Calculated properties

With LDA, we obtain for hafnium on the titanium site (HfTi) (5-fold site) in monoclinic Ti₂ZrPb₃O₉ [#6] (on 1 of 4 sublattice sites) (remark: doubtful: it includes the strain energy of another functional's geometry) a substitution energy of -1.15 eV. With PBE, we obtain for a neutral silicon-site vacancy (VSi) (next to 2 Ge, 2 Mo, 3 Si and 3 W) in monoclinic MoWGeSi₃ [#11] (24-site supercell) a density of states within about 0.4 eV of the Fermi level of 0.383 states/eV per atom. With PBEsol, we obtain for germanium on the tin site (GeSn) in tetragonal SnSiO₄ [#113] (on 1 of 4 sublattice sites) a substitution energy of -0.19 eV. With PBE+D3(BJ), we obtain for rhombohedral lanthanum(III) iodide (LaI₃) [#148] a highest zone-centre vibration of the computed cell of 150.7 cm⁻¹. Calculations on L21-AlNi₂Ti with PBE yield a density of states within about 0.4 eV of the Fermi level of 0.786 states/eV per atom. As measured, ZrO2 (monoclinic, P21/c) has a mean surface energy of 1.9 J/m² (surface enthalpy, derived from calorimetric data). With PET-OMAD-S (machine-learned potential), we obtain for the (001) surface of monoclinic zirconium(IV) oxide [#14] (film 5.3 angstroms in thickness) (remark: doubtful: the cells may differ in a second way, such as a distortion that only some of them made, so their differences needn't come from the stated change) a surface energy of 1.31 J/m2. With r2SCAN+rVV10, we obtain for rhombohedral Bi₂MnSe₂Te₂ [#166] a largest spin moment on one atom of 4.321 μB. With r2SCAN+D3(BJ), we obtain for a neutral sulfur-site vacancy (VS) (next to 3 Hf) in trigonal NbHfS₄ [#164] (24-atom cell, μ_i = μ_i(pure element)) a defect formation energy of 4.36 eV. Calculations on tetragonal ZrTiCN [#99] with PBEsol yield a density of states within about 0.4 eV of the Fermi level of 0.265 states/eV per atom. Calculations on the (110) surface of tetragonal Hf₅CN₄ [#87] (film 15.3 angstroms in thickness) with r2SCAN yield a work function of 2.51 eV. Calculations on rhombohedral SnCd₂GeO₆ [#146] with PBEsol yield a bulk modulus of 169 GPa. Calculations on tetragonal GeSi₅N₈ [#82] with PBE0 yield a calculated widest gap near the Fermi level of 5.836 eV and a calculated gap between filled and empty levels of 5.836 eV.